compound & case & method & remark & highest H vibrational frequency in the harmonic approximation [cm⁻¹] & Bader charge of the hydrogen atom [e] \\
\hline
V_O filled by one H in low-density amorphous InGaZnO$_{4}$ (mass density 5.24 g/cm³) & q = +1, H–Zn = 1.85 Å, H–In = 1.86 Å, nearest O at 2.73 Å from H & r2SCAN & a learned potential made the glass; this method's wavenumbers just missed their lab check & 1350 & -0.41 \\